[DFT-PBEsol] La₂Cu₂AlInGa₄ (space group Pmm2), +0.75% isotropic strain within the (100) plane: mean atomic volume = 19.6 Å³/atom